| formula | case | theory | remark | result |
|---|---|---|---|---|
| gas-phase reaction ZrCl3(NSi2H6) → ZrCl3 + NSi2H6 | NSi2H6: disilylamido | PBE0-D3(BJ) | not checked against measurements | reaction enthalpy for bond cleavage at 298 K 441.6 kJ mol⁻¹; ΔS(298 K, 1 bar) for the reaction 190 J/(mol K) |
| gas-phase reaction Ni(CO)3(CNMe) → Ni(CO)3 + CNMe | CNMe: methyl isocyanide | ωB97M(2)//PBE0-D3(BJ) | this method missed its lab check | reaction enthalpy for bond cleavage at 298 K 174.5 kJ mol⁻¹ |
| gas-phase reaction BiH2(NHMe) → BiH2 + NHMe | - | ωB97M(2)//PBE0-D3(BJ) | not checked against measurements | reaction enthalpy for bond cleavage at 298 K 194.1 kJ mol⁻¹ |
| the gas-phase reaction Sn(NMe2)(OH)3 → Sn(OH)3 + NMe2 | - | r2SCAN-D4//PBE0-D3(BJ) | not checked against measurements | reaction enthalpy for bond cleavage at 298 K 212.7 kJ mol⁻¹ |
| gas-phase reaction Si(CH2Ph)Cl3 → SiCl3 + CH2Ph | - | r2SCAN-D4//PBE0-D3(BJ) | - | reaction enthalpy for bond cleavage at 298 K 300.1 kJ mol⁻¹ |
| gas-phase reaction ScI2 → ScI + I | - | r2SCAN-D4//PBE0-D3(BJ) | not checked against measurements; a ground state's spin is unsure | reaction enthalpy for bond cleavage at 298 K 359.9 kJ mol⁻¹ |
| the gas-phase reaction InHEt2 → InHEt + Et | - | ωB97M(2)//PBE0-D3(BJ) | not checked against measurements | reaction enthalpy for bond cleavage at 298 K 247.7 kJ mol⁻¹ |
| the gas-phase reaction CdEt2 → CdEt + Et | - | ωB97M-V//PBE0-D3(BJ) | this method missed its lab check | reaction enthalpy for bond cleavage at 298 K 234.0 kJ mol⁻¹; G(products) − G(reactants) at 298 K and 1 bar 180 kJ mol⁻¹; G(products) − G(reactants) at 500 K and 1 bar 142 kJ mol⁻¹; G(products) − G(reactants) at 700 K and 1 bar 104 kJ mol⁻¹ |
| gas-phase reaction CoCl(CO)4 → Co(CO)4 + Cl | - | PBE0-D3(BJ) | a ground state's spin is unsure | reaction enthalpy for bond cleavage at 298 K 236.6 kJ mol⁻¹; ΔS(298 K, 1 bar) for the reaction 141 J/(mol K) |
| the gas-phase reaction SiH3F → SiH3 + F | - | PBE0-D3(BJ) | - | reaction enthalpy for bond cleavage at 298 K 600.8 kJ mol⁻¹; ΔS(298 K, 1 bar) for the reaction 137 J/(mol K) |
| gas-phase reaction TiPhCl3 → TiCl3 + Ph | - | r2SCAN-D4//PBE0-D3(BJ) | not checked against measurements | reaction enthalpy for bond cleavage at 298 K 261.8 kJ mol⁻¹ |
| gas-phase reaction Cr(CO)5(CNMe) → Cr(CO)5 + CNMe | CNMe: methyl isocyanide | ωB97M(2)//PBE0-D3(BJ) | this method missed its lab check | reaction enthalpy for bond cleavage at 298 K 207.7 kJ mol⁻¹ |
| gas-phase reaction SnF3Cl → SnF3 + Cl | - | ωB97M(2)//PBE0-D3(BJ) | - | reaction enthalpy for bond cleavage at 298 K 350.7 kJ mol⁻¹ |
| the gas-phase reaction Zn(tBu)Cl → ZnCl + tBu | - | CCSD(T)//PBE0-D3(BJ) | the same calculation in ωB97M-V missed its lab check | reaction enthalpy for bond cleavage at 298 K 281.7 kJ mol⁻¹ |
| the gas-phase reaction Cu(acac)(py) → Cu(acac) + pyridine | acac: acetylacetonato, py: pyridine | ωB97M-V//PBE0-D3(BJ) | this method missed its lab check | reaction enthalpy for bond cleavage at 298 K 124.9 kJ mol⁻¹; G(products) − G(reactants) at 298 K and 1 bar 78 kJ mol⁻¹; G(products) − G(reactants) at 500 K and 1 bar 43 kJ mol⁻¹; G(products) − G(reactants) at 700 K and 1 bar 9 kJ mol⁻¹ |
| gas-phase reaction InMe2(SiH3) → InMe(SiH3) + Me | - | ωB97M-V//PBE0-D3(BJ) | not checked against measurements | reaction enthalpy for bond cleavage at 298 K 265.5 kJ mol⁻¹; G(products) − G(reactants) at 298 K and 1 bar 225 kJ mol⁻¹; G(products) − G(reactants) at 500 K and 1 bar 195 kJ mol⁻¹; G(products) − G(reactants) at 700 K and 1 bar 165 kJ mol⁻¹ |
| gas-phase reaction RhCp(CO)(SMe2) → RhCp(CO) + Me2S | - | CCSD(T)//PBE0-D3(BJ) | not checked against measurements; a ground state's spin is unsure | reaction enthalpy for bond cleavage at 298 K 180.1 kJ mol⁻¹ |
| the gas-phase reaction TaCl(NH2)4 → TaCl(NH2)3 + NH2 | - | CCSD(T)//PBE0-D3(BJ) | not checked against measurements | reaction enthalpy for bond cleavage at 298 K 366.5 kJ mol⁻¹ |
| gas-phase reaction SbH2(NCO) → SbH2 + NCO | - | ωB97M-V//PBE0-D3(BJ) | not checked against measurements | reaction enthalpy for bond cleavage at 298 K 307.2 kJ mol⁻¹; G(products) − G(reactants) at 298 K and 1 bar 263 kJ mol⁻¹; G(products) − G(reactants) at 500 K and 1 bar 232 kJ mol⁻¹; G(products) − G(reactants) at 700 K and 1 bar 201 kJ mol⁻¹ |
| gas-phase reaction GeF4(C2H4) → GeF4 + C2H4 | - | CCSD(T)//PBE0-D3(BJ) | not checked against measurements; a ligand is only loosely held | reaction enthalpy for bond cleavage at 298 K 7.5 kJ mol⁻¹ |
| gas-phase reaction WPhF5 → WF5 + Ph | - | r2SCAN-D4//PBE0-D3(BJ) | not checked against measurements | reaction enthalpy for bond cleavage at 298 K 252.3 kJ mol⁻¹ |
| gas-phase reaction Rh(hfac)(chd) → Rh(chd) + hfac | chd: 1,3-cyclohexadiene, hfac: hexafluoroacetylacetonato | ωB97M-V//PBE0-D3(BJ) | not checked against measurements; unsure, as CCSD(T) disagrees; a structure keeps a stray imaginary mode | reaction enthalpy for bond cleavage at 298 K 471.2 kJ mol⁻¹; G(products) − G(reactants) at 298 K and 1 bar 402 kJ mol⁻¹; G(products) − G(reactants) at 500 K and 1 bar 353 kJ mol⁻¹; G(products) − G(reactants) at 700 K and 1 bar 305 kJ mol⁻¹ |
| the gas-phase reaction MoCl5(SMe) → MoCl5 + SMe | - | ωB97M(2)//PBE0-D3(BJ) | not checked against measurements; the program warned about an electronic state | reaction enthalpy for bond cleavage at 298 K 87.9 kJ mol⁻¹ |
| gas-phase reaction Te(OSiMe3)2 → Te(OSiMe3) + OSiMe3 | - | ωB97M-V//PBE0-D3(BJ) | not checked against measurements | reaction enthalpy for bond cleavage at 298 K 291.3 kJ mol⁻¹; G(products) − G(reactants) at 298 K and 1 bar 233 kJ mol⁻¹; G(products) − G(reactants) at 500 K and 1 bar 191 kJ mol⁻¹; G(products) − G(reactants) at 700 K and 1 bar 149 kJ mol⁻¹ |